First-principles data

| Compound | Symmetry | Case | Functional | Remark | Result |
|---|---|---|---|---|---|
| ordered HgSe0.75Te0.25 | R3m, #160 | - | SG4 | without LO-TO splitting | top zone-centre optical mode 172 cm⁻¹ |
| YInO3 | Pnma, #62 | -1.6% isotropic strain within the (010) plane | DFT-r2SCAN | - | cell parameter a 5.715 Å; lattice parameter b 8.309 Å; c 5.396 Å; density ρ 6.525 g/cc; mean nearest-neighbor separation 2.152 Å; distance from indium to the closest atom in its first coordination shell 2.112 Å |
| Ga4Al2BP7 | R3m, #160 | - | DFT-PBEsol | - | transverse elastic wave velocity in the polycrystal 3.876 km s⁻¹; Debye temperature derived from elastic moduli 480.7 K |
| scheelite LuNbO4 | - | +0.5% isotropic strain within the (001) plane | HSE12s | - | calculated lowest direct band-gap energy E_dir 5.713 eV |
| AgBO2 | I-42d, #122 | - | DFT-r2SCAN | - | average electron effective mass 0.48 m₀ |
| SrNbOsGa | F-43m, #216 | - | MN15-L | - | directionally averaged hole effective mass (harmonic mean) 0.412 m₀ |
| MgHfAs2 | C2/m, #12 | - | DFT-PBEsol | - | N(E) within ~0.4 eV of E_F 0.205 states/eV per atom |
| Sc3CuGa2AlGe2 | Amm2, #38 | - | DFT-PBEsol | - | room-temperature resistivity 34.7 μΩ-cm |